Calculated properties

Q: What does r2SCAN give for interstitial F in Ti4GeN2 (space group Cmcm)?
A: The F–host binding energy for a single guest atom is 1.96 eV, the ΔV on adding one F atom is 8.7 Å^3 and the change in the cell's net magnetic moment due to a single fluorine interstitial is 0.00 Bohr magnetons.